Computed values

| formula | space group | system | theory | result | expt. |
|---|---|---|---|---|---|
| orthorhombic Al₂Ni | Pnnm | using the NiSi₂ cell parameters | DFT (r2SCAN) | density of states within about 0.4 eV of the Fermi level 0.459 states/eV per atom; highest zone-centre vibration of the computed cell 472.4 cm⁻¹ | - |
| L12 titanium trialuminide | Pm3̄m | - | DFT-PBEsol | density of states within about 0.4 eV of the Fermi level 0.567 states/eV per atom; shear modulus (Hill average) 74.56 GPa; Young's modulus (Hill average) 183.0 GPa; elastic constant C11 199.2 GPa; elastic constant C12 68.22 GPa; elastic constant C44 81.31 GPa | TiAl3 (tI8, I4/mmm): shear modulus 93 GPa (polycrystal, average of single-crystal constants); TiAl3 (I4/mmm): Young's modulus 215 GPa |